Crystal, Space group, System, Theory, Remark, Result
Ge, Fd-3m, "cleavage fracture along a (111) sheet of H_i defects, Γ_H = 14.31 nm⁻² (2 per primitive 2D cell), cell charge q = 0, cleaved between atomic planes spaced by 2.46 Å", PBEsol on rescaled r2SCAN geometries, not checked against measurements; the guests by themselves already part the crystal, "rigid ΔW_sep per H atom (doped minus pure crystal) -1.06 eV; maximum traction under rigid separation (estimated at the r2SCAN peak-traction opening) -0.03 GPa; relative shift of the maximum traction from the pure-crystal value, estimated at the opening of maximum traction in r2SCAN -100.2 %"
Ru, P6₃/mmc, "cleavage fracture along a (0001) sheet of H_i defects, Γ_H = 15.79 nm⁻² (1 per primitive 2D cell), cell charge q = 0, cleaved between atomic planes spaced by 2.13 Å", PBEsol on rescaled r2SCAN geometries, not checked against measurements, "rigid ΔW_sep per H atom (doped minus pure crystal) -0.84 eV; maximum traction under rigid separation (estimated at the r2SCAN peak-traction opening) 33.3 GPa; relative shift of the maximum traction from the pure-crystal value, estimated at the opening of maximum traction in r2SCAN -19.0 %"
Cu, Fm-3m, "cleavage fracture along a (111) sheet of H_i defects, Γ_H = 18.09 nm⁻² (1 per primitive 2D cell), cell charge q = 0, cleaved between atomic planes spaced by 2.06 Å", r2SCAN+rVV10 on r2SCAN geometries, not checked against measurements, "rigid ΔW_sep per H atom (doped minus pure crystal) -0.36 eV; maximum traction under rigid separation (estimated at the r2SCAN peak-traction opening) 17.6 GPa; relative shift of the maximum traction from the pure-crystal value, estimated at the opening of maximum traction in r2SCAN -26.7 %"
Al, Fm-3m, "cleavage fracture along a (111) sheet of H_i defects, 3.63 H atoms/nm² (1 per 4 primitive surface cells), charge-neutral supercell, cleaved between atomic layers 2.30 Å apart", r2SCAN+rVV10 on r2SCAN geometries, not checked against measurements, "rigid ΔW_sep per H atom (doped minus pure crystal) -0.54 eV; maximum traction under rigid separation (estimated at the r2SCAN peak-traction opening) 11.7 GPa; relative shift of the maximum traction from the pure-crystal value, estimated at the opening of maximum traction in r2SCAN -16.7 %"
Mo, Im-3m, "cleavage fracture along a (110) sheet of H_i defects, 3.56 H atoms/nm² (1 per 4 primitive surface cells), charge-neutral supercell, cleaved between atomic layers 2.23 Å apart", DFT (r2SCAN), not checked against measurements, rigid ΔW_sep per H atom (doped minus pure crystal) -1.12 eV; ideal cleavage strength (rigid separation) 36.3 GPa; relative change in maximum cleavage stress compared with the pristine crystal -8.5 %
Co, P6₃/mmc, "cleavage fracture along a (0001) sheet of H_i defects, 9.56 H atoms/nm² (1 per 2 primitive surface cells), charge-neutral supercell, cleaved between atomic layers 1.98 Å apart", RPBE on rescaled PBEsol geometries, not checked against measurements, "rigid ΔW_sep per H atom (doped minus pure crystal) -0.57 eV; maximum traction under rigid separation (estimated at the PBEsol peak-traction opening) 25.8 GPa; relative change in peak traction with respect to the pure crystal, estimated at the PBEsol peak opening -10.6 %"